Within HSE06, Sn on Hf's site next to Sn on Hf's site in monoclinic HfO2 (space group P21/c) is found to have a metastable transition level above valence band (0/-1) of 4.71 eV, a metastable transition level below conduction band (0/-1) of 0.98 eV, a metastable transition level above valence band (-1/-2) of 4.20 eV, a metastable transition level below conduction band (-1/-2) of 1.49 eV, a metastable transition level above valence band (-2/-3) of 5.19 eV and a metastable transition level below conduction band (-2/-3) of 0.50 eV.